First-principles data

formula, space group, functional, E_form [eV atom⁻¹]
rhombohedral scandium hafnium zirconium nitride (Sc₄Hf₃ZrN₈), R3̄m, r2SCAN, -2.11
monoclinic C₁₀H₆O₆, C2/c, r²SCAN+rVV10, -0.47
KInGa2Br8, P-3, r²SCAN+rVV10, -1.09
ψ-Au₃In₂, -, r2SCAN, -0.22
monoclinic tantalum niobium carbide (Ta₂Nb₂C₃), C2/m, r2SCAN, -0.68
orthorhombic V₂CoNi₆ intermetallic, Fmmm, r2SCAN, -0.10
orthorhombic YNiGeSi, Cmcm, r2SCAN, -0.84
orthorhombic Pd₆Al₅ intermetallic, Immm, r2SCAN, -0.82
monoclinic francium plutonium fluoride (FrPu₂F₈), C2/m, r2SCAN, -3.88
tetragonal bismuth chromium hafnium oxide (BiCrHfO₆), P4₂nm, r²SCAN+U, -2.32
monoclinic Sr₃Au₃Sn intermetallic, C2/m, r2SCAN, -0.76
monoclinic ordered CsBr₀.₄Cl₀.₆, C2/m, r²SCAN+rVV10, -2.15